DFT results

compound & symmetry & system & functional & conduction band minimum below the vacuum level [eV] \\
\hline
Mg$_{2}$Si(311) surface & Fm-3m, cubic & 22.9 Å thin film & HSE12s & 3.56 \\